Calculations on Al substituting for Cd (site 3 of 3) in Cd3Ga2HfO8 (P1) (1 in 6) with SevenNet-l3i5+D3(BJ) (machine-learned potential) yield a substitution energy of -4.59 eV. Calculations on the (11-20) surface of Cd2SSe (P3m1) (thickness t = 6.3 Å) with HSE06@PBE yield a calculated band gap of 2.69 eV. Calculations on a neutral missing Lu atom in KLuO2 (R-3m) (28-atom host supercell) with rSCAN yield a calculated width of the largest electronic gap close to EF of 4.565 eV and a calculated E_LUMO − E_HOMO of 0.000 eV. Calculations on the (11-20) surface of WC-type HfS (P-6m2) (6.7 Å film) with WC (remark: doubtful) yield a vacuum work function of 3.70 eV.